{"formula": "a-In–Ga–Zn–O with cation ratio In:Ga:Zn = 3:2:1", "case": "O atom (neighbours Ga at 1.82 Å (which has 4 O), In at 2.15 Å (4 O), Zn at 2.16 Å (5 O), Zn at 2.28 Å (4 O); 2.67 Å from the defect) at an O vacancy with one H 2.8 Å away (charge 0; as H on metal; the missing O was bonded to 1 In, 1 Ga and 2 Zn; the metals nearest to the vacant site are Ga at 2.0 Å, In at 2.0 Å, Zn at 2.2 Å, Zn at 2.5 Å and In at 3.6 Å)", "xc": "HSE06 on r2SCAN geometries", "remark": "not checked against measurements; a learned potential made the glass; it may ionize in a larger cell; this form is never the stable one in HSE06", "contact hyperfine parameter for O-17 [MHz]": -38.9, "principal ¹⁷O HFCC (smallest in magnitude) [MHz]": -30.9, "¹⁷O hyperfine tensor eigenvalue of second-largest magnitude [MHz]": -31.1, "¹⁷O HFC tensor principal value of greatest magnitude [MHz]": -54.7}
{"formula": "the reaction Si2H6* → SiH3SiH2* + H* on Si-terminated NiSi2(111) precovered with 9.5 Cl per nm²", "case": "1.15 nm² cell", "xc": "harmonic transition-state theory on RPBE//rev-vdW-DF2", "remark": "the surface itself rearranges; the layer rearranges into a higher form than its reference, and a lower one may exist; the reactant is unbound in this method, so this means little", "log10 of the forward rate coefficient in s⁻¹ at 200 °C": -15.5, "log10 of the forward rate coefficient in s⁻¹ at 300 °C": -10.8, "log10 of the forward rate coefficient in s⁻¹ at 400 °C": -7.5}
{"formula": "w-aluminium nitride", "case": "defect pair of a substitutional magnesium impurity at the aluminum site and a hydrogen interstitial defect (Mg_Al–H_i), charge -1, spin 1/2, about Cs symmetry, nucleus: H with 3 Al at 1.97 to 2.06 Å and 3 N at 2.07 to 2.14 Å, part of the defect and with the most spin", "xc": "DD-PBE0 on HSE06 geometries", "remark": "this charge is never the stable one", "isotropic component of the ¹H hyperfine tensor [MHz]": 1110, "T(¹H) (A∥ = A_iso + 2T) [MHz]": 1.40, "spin density integrated over the atom's Voronoi cell [electrons]": 0.527}
{"formula": "β-Si3N4(0001) surface with 6.0 NH2/nm² and 6.0 NH/nm²", "case": "reaction N-H* + SiHMe(OEt)2 → N-SiHMe(OEt)* + EtOH (first ligand exchange), 1.50 nm² cell", "xc": "r2SCAN+rVV10", "position of the slab's highest filled level on the vacuum scale following the reaction and release of any volatile product [eV]": -4.26, "vacuum-referenced LUMO level of the slab after the step and desorption of any gaseous product [eV]": -0.47, "Δμ_⊥ per cell after the step vs. the surface before it (positive outward, any gas product removed) [e Å]": -0.01}
{"formula": "zinc blende gallium monoarsenide", "sg": "F-43m", "case": "titanium interstitial defect (Ti_i), charge +2, spin 1, about C3v symmetry, nucleus: Ga with 4 As at 2.36 to 2.53 Å and 1 Ti at 2.71 Å, 2.71 Å from the atom with the most spin", "xc": "PBEsol on HSE06 geometries", "remark": "the isotropic part lacks core polarization", "gallium-69 contact hyperfine constant [MHz]": -13.3, "dipolar hyperfine coupling T(⁶⁹Ga) (A∥ = A_iso + 2T) [MHz]": 0.01}
{"formula": "Mo3Al", "sg": "Pm-3n", "case": "beryllium diffusion by exchange with a vacancy, starting from Be on Mo's site and a vacancy of Mo, whose lowest pair has Be moved to Al's site", "xc": "PBEsol on r2SCAN geometries", "remark": "not checked against measurements; the host rearranges differently round the pair and the lone vacancy", "impurity–vacancy binding energy (positive if attractive) [eV]": 0.74}
{"formula": "a-In-Ga-O (cation ratio In:Ga = 1:5)", "case": "Ga atom (bonded to 4 O and 1 H; to 5 O without the defect; 1.93 Å from the defect) at interstitial H (charge -1; as H on metal; nearest metals Ga at 1.6 Å, Ga at 1.9 Å, Ga at 2.6 Å, Ga at 2.9 Å and Ga at 3.0 Å)", "xc": "r2SCAN meta-GGA", "remark": "such values missed their lab check; a learned potential made the glass; usually not the lowest form at this charge", "⁷¹Ga quadrupole coupling C_Q (eQV_zz/h) [MHz]": 20.1, "EFG tensor asymmetry": 0.13}
{"formula": "one Co atom adsorbed on the Rh(111) slab with an applied equibiaxial tensile strain of 3%", "xc": "transition-state theory on r2SCAN+rVV10 with PBEsol's prefactor", "remark": "not checked against measurements; the slab's magnetism may be an artefact; only a scale, as the barrier is under 3 kT", "site-to-site jump frequency per path along the easiest direction at 400 °C [s⁻¹]": 2.3e+11}
{"formula": "Ni(iPr-dad)2 adsorbed on Ni/Si-terminated NiSi(111) precovered with 2.6 H per nm²", "case": "1.54 nm² cell, iPr-dad: 1,4-diisopropyl-1,4-diazabutadiene", "xc": "rev-vdW-DF2", "longest C-C bond length in the adsorbate [Å]": 1.53, "d_max(Ni-N) within the adsorbate [Å]": 1.89, "d_max(C-N) within the adsorbate [Å]": 1.47}
{"formula": "Mo", "sg": "Im-3m", "case": "Ta-O pair (Ta on Mo's site and interstitial O), 108-site supercell, 2.12 Å apart, sharing 2 host neighbours, O beside 3 Mo", "xc": "r2SCAN meta-GGA", "remark": "not checked against measurements", "E_bind (> 0 attractive, < 0 repulsive) [eV]": 0.290}
{"formula": "polar orthorhombic (Pca21) Hf0.5Zr0.5O2 with N on 3.12% of the anion sites and compensating vacancies on 1.56% of the O sites", "case": "(001) film at -2% biaxial strain, one quasi-random Hf16Zr16O61N2 cell, single domain, axis 1 the long one and 3 along the polarization as counted from fluorite", "xc": "r2SCAN+rVV10", "remark": "not checked against measurements; functionals disagree widely", "piezoelectric coefficient e33 [C/m²]": -0.56}
{"formula": "beta-gallia", "sg": "C2/m", "case": "defect pair of a substitutional sulfur impurity at the oxygen site and an oxygen vacancy defect (SO–VO), in its lowest form at each charge", "xc": "HSE06 hybrid DFT", "remark": "not checked against measurements", "change in defect formation energy at -1.5% volumetric strain under hydrostatic deformation, charge state +2, Fermi level at the VBM [meV]": 262, "change in defect formation energy at +1.5% volumetric strain under hydrostatic deformation, charge state +2, Fermi level at the VBM [meV]": -264, "ΔE_form (-2% biaxial strain, (001) plane, q = +2, E_F at VBM) [meV]": 274, "ΔE_form (+2% biaxial strain, (001) plane, q = +2, E_F at VBM) [meV]": -161, "formation energy relative to the unstrained crystal at -1% strain under [100] uniaxial stress, charge +2, Fermi energy at the valence band edge [meV]": -17, "formation energy relative to the unstrained crystal at +1% strain under [100] uniaxial stress, charge +2, Fermi energy at the valence band edge [meV]": 15}
{"formula": "(0001) surface of titanium carrying 7.6 F per nm² on the terrace", "case": "etch step *TiF2 + *F → TiF3(g) (the Ti is an adatom, and takes F from the terrace), 1.19 nm² cell", "xc": "r2SCAN+rVV10", "remark": "not checked against measurements; a higher saddle may lie on the way; r2SCAN+rVV10's magnetism here may be an artefact; the open-shell product is less sure", "largest cumulative energy rise from any state to a later one on the reaction and desorption pathway [eV]": 4.48}
{"formula": "hydroxylated α-Al2O3(0001) (5.1 terminal OH/nm², 5.1 bridging OH/nm²)", "case": "Si atom (in C3H9Si; bonded to 3 C, and to O of the surface) of the adsorbed product of the step O-H* + SiMe3(NMe2) → O-SiMe3* + HNMe2, coverage 0.73 per nm²", "xc": "r2SCAN+rVV10", "remark": "the product may have lower forms", "Si-C bond length (min) [Å]": 1.86, "maximum Si–C bond length [Å]": 1.87, "adsorbate–surface Si–O bond length [Å]": 1.63, "vertical offset Δz from the highest non-H atom of the pre-adsorption surface [Å]": 1.4}
{"formula": "hafnium zirconate", "sg": "Pc", "case": "defect pair of a substitutional tungsten impurity at the hafnium site and an oxygen self-interstitial (W_Hf–O_i), polar orthorhombic phase, Hf and Zr in alternate (001) planes, charge +1, spin 1/2, about C1 symmetry, nucleus: O with 2 Zr at 2.02 to 2.16 Å and 1 Hf at 2.09 Å, 2.48 Å from the atom with the most spin", "xc": "r2SCAN on HSE06 geometries", "remark": "this charge is never the stable one; in a test radical the isotropic part was over 25% off the all-electron value", "¹⁷O A_iso [MHz]": -6.01, "anisotropic ¹⁷O hyperfine coupling constant b (A∥ = a + 2b) [MHz]": -5.17}
{"formula": "a-In–Ga–Zn–O with cation ratio In:Ga:Zn = 2:3:1", "case": "O atom (bonded to 2 Ga and 2 Zn at 1.85 to 2.19 Å), defect-free, quenched sample 4", "xc": "LAK on r2SCAN geometries", "remark": "such values missed their lab check; a learned potential made the glass", "C_Q(¹⁷O) [MHz]": -2.01}
{"formula": "the gas-phase dissociative electron attachment e⁻ + Hf(NMe2)3(O2CH) → Hf(NMe2)2(O2CH)⁻ + NMe2", "xc": "r2SCAN-D4//ωB97X-D3(BJ)", "remark": "not checked against measurements", "E_th (thermochemical, 0 K) [eV]": 3.68}
{"formula": "anatase TiO2 with 2 Y for Ti and 1 W for Ti in 16 formula units", "case": "lowest arrangement found, stress-free, space group P1, the ideal anatase cell's axes a ≤ b", "xc": "PBEsol on r2SCAN+rVV10 geometries", "remark": "not checked against measurements", "⟨Z*_aa⟩ of Ti [e]": 6.30, "⟨Z*_bb⟩ of Ti [e]": 6.12, "mean Born effective charge Z*_cc of Ti [e]": 5.26, "⟨Z*_aa⟩ of W [e]": 8.47, "⟨Z*_bb⟩ of W [e]": 6.81, "mean Born effective charge Z*_cc of W [e]": 7.48}
{"formula": "aqueous conversion of [Hf(C2H3NO2)(OH)4]²⁻ (distorted octahedral, singlet, ligand bound by 1 O on N and 1 carbonyl O) to [Hf(C2H4NO2)(OH)5]²⁻ (pentagonal bipyramidal, singlet, ligand bound by 1 O on N and 1 carbonyl O, protonated at amide N)", "case": "balanced by liquid water; ligand, in any protonation state: acetohydroxamate", "xc": "LC-ωPBE-D3(BJ)/SMD//B3LYP-D4 with no outer waters", "remark": "not checked against measurements", "standard Gibbs energy change at 25 °C [kJ mol⁻¹]": 14.5}
{"formula": "an adlayer of MeCp on Ir(100)", "case": "1.86 nm² cell", "xc": "r2SCAN+rVV10//rev-vdW-DF2", "remark": "not checked against measurements", "adsorbate formation energy averaged over the layer, 0.5 nm⁻², with chemical potentials set by CH4(g) and H2(g) [eV]": 3.70, "adsorbate formation energy averaged over the layer, 1.1 nm⁻², with chemical potentials set by CH4(g) and H2(g) [eV]": 3.76, "adsorbate formation energy averaged over the layer, 1.6 nm⁻², with chemical potentials set by CH4(g) and H2(g) [eV]": 3.81, "adsorbate formation energy averaged over the layer, 2.1 nm⁻², with chemical potentials set by CH4(g) and H2(g) [eV]": 3.87, "adsorbate formation energy averaged over the layer, 2.7 nm⁻², with chemical potentials set by CH4(g) and H2(g) [eV]": 3.95}
{"formula": "sinoite (disilicon dinitride oxide)", "case": "substitutional nickel impurity at the silicon site (NiSi), charge -1, spin 3/2, about C1 symmetry, nucleus: Si with 1 O at 1.63 Å and 3 N at 1.69 to 1.73 Å, 3.05 Å from the atom with the most spin", "xc": "r2SCAN on HSE06 geometries", "spin density integrated over the atom's Voronoi cell [electrons]": 0.011}
{"formula": "a 3-atom Ni cluster on Pt(111)", "case": "lowest flat-lying form", "xc": "r2SCAN+rVV10", "closest Ni···Ni contact within the cluster [Å]": 2.49, "shortest distance to a surface Pt atom [Å]": 2.45, "Bader charge transfer from the cluster to the support (positive when the cluster loses electrons) [e]": 1.11, "net Hirshfeld spin moment of the cluster [Bohr magnetons]": 3.6, "cluster–substrate binding energy excluding the relaxation of the detached cluster (positive = bound) [eV]": 9.03}
{"formula": "non-crystalline In2O3", "case": "O atom (bonded to 4 In; 3.01 Å from the defect) (the lower in shift of 2 such) at an O vacancy holding one H (charge +1; as H on metal; the missing O was bonded to 4 In; nearest metals In at 2.3 Å, In at 2.4 Å, In at 2.5 Å, In at 2.5 Å and In at 3.0 Å)", "xc": "r2SCAN meta-GGA", "remark": "not checked against measurements; a learned potential made the glass; without the cell's charged background, about 0.2 eV higher per unit of positive charge; with the core hole its sign may differ", "initial-state O 1s core-level binding energy shift relative to the O average in the defect-free film [eV]": -0.06, "initial-state O 1s core-level binding energy shift relative to the same atom in the defect-free structure [eV]": 0.13}
{"formula": "a-In–Ga–Zn–O with cation ratio In:Ga:Zn = 2:1:3", "case": "In atom (bonded to 5 O at 2.05 to 2.20 Å), defect-free, quenched sample 5", "xc": "r2SCAN with semicore states", "remark": "such values missed their lab check, which had only other elements; a learned potential made the glass", "¹¹⁵In quadrupolar coupling constant C_Q [MHz]": 191}
{"formula": "reaction Ni(EtCp)2* → Ni(cyclo[C(CHCH3)CHCHCHCH])(EtCp)* + H* on Ni-terminated δ-Ni2Si(100) (axes b < a < c)", "xc": "harmonic transition-state theory on r2SCAN+rVV10//rev-vdW-DF2", "remark": "the same calculation in rev-vdW-DF2 missed its lab check on barriers; an adsorbate's ring lies on the surface, and has nearly left its metal", "log10 k_b (s⁻¹ per site, unit coverages) at 300 °C": -15.0}
{"formula": "InAl3P4", "sg": "P-43m", "case": "magnesium interstitial defect (Mg_i), an ordered alloy", "xc": "r2SCAN with HSE06 band edges", "remark": "a lower state may be missing; the host's gap may be too narrow; the guest may have taken a host atom's site", "E(0/2+) - E_VBM [eV]": 2.15, "E_CBM - E(0/2+) [eV]": 0.26}
{"formula": "PH3(ads) on hex. MoSi2(10-11) (Si-term.)", "xc": "optB88-vdW//rev-vdW-DF2", "remark": "the same calculation in rev-vdW-DF2 missed its lab check on binding energies", "free energy of adsorption with harmonic vibrational contributions at 200 °C and 10 Pa [eV]": 0.31, "free energy of adsorption with harmonic vibrational contributions at 300 °C and 10 Pa [eV]": 0.55, "free energy of adsorption with harmonic vibrational contributions at 400 °C and 10 Pa [eV]": 0.79}
{"formula": "O-vacancy defect near the Hf0.5Zr0.5O2(100) (orthorhombic)/SiO2 (amorphous) interface", "case": "0.3 Å into the orthorhombic Hf0.5Zr0.5O2 from interface 2, total charge 0, reaction: the O vacancy + H2 → 2 H on its cations", "xc": "r2SCAN meta-GGA", "remark": "one path at one site in one model; may include a change elsewhere in the stack; not checked against measurements", "formation energy of the initial state from the neutral site and gas-phase H2 [eV]": 0.01, "transition-state energy relative to the isolated neutral site and gas-phase H2 [eV]": 0.92, "relative energy of the final state (zero: separated neutral site and H2 gas molecule) [eV]": -0.47}
{"formula": "gaseous AlMe2", "case": "name: dimethylaluminium", "xc": "binary-encounter-Bethe (BEB) theory on G0W0 levels//ωB97X-D3(BJ)", "remark": "not checked against measurements", "electron kinetic energy at the ionisation cross-section peak (E_peak) [eV]": 62}
{"formula": "reaction Cu(cyclo[CH2CH2CHCHCH2CHCHCH])(hfac)* → Cu(hfac)* + cyclo[CH2CH2CHCHCH2CHCHCH]* on Al/Cu-terminated η2-CuAl(001) (axes b < c < a)", "case": "hfac: hexafluoroacetylacetonate", "xc": "harmonic transition-state theory on RPBE//rev-vdW-DF2", "remark": "close to its periodic image, so may depend on the cell's size; no saddle, and the path may rise further", "log10 of the forward rate coefficient in s⁻¹ at 200 °C": 11.8, "log10 of the forward rate coefficient in s⁻¹ at 300 °C": 12.0, "log10 of the forward rate coefficient in s⁻¹ at 400 °C": 12.1}
{"formula": "a-In-Zn-O (cation ratio In:Zn = 1:1)", "case": "O atom (bonded to 1 In and 3 Zn; 3.42 Å from the defect) at interstitial H (charge +1; as a hydroxyl; nearest metals In at 2.4 Å, Zn at 2.4 Å, In at 2.7 Å, Zn at 2.7 Å and In at 2.7 Å)", "xc": "HSE06 on r2SCAN geometries", "remark": "such values missed their lab check; a learned potential made the glass; the sign means little, as η is near 1", "C_Q(¹⁷O) [MHz]": 2.62}
{"formula": "a-HfO2 with F coverage of 6.7 nm⁻²", "case": "Cl atom (bonded to Zr, and to 2 Hf of the surface) of intact adsorbed ZrCl4, coverage 0.84 per nm²", "xc": "HSE06 ΔSCF on r2SCAN+rVV10 geometries", "remark": "its lab check passed, but had no case like this; one small patch, and a learned potential made the glass; the surface is metastable, as it has a lower form; a bond of the surface opens", "Cl 2p3/2 core ionization energy (relative to the vacuum level of the surface with no adsorbate, calibrated using one experimental peak) [eV]": 205.05}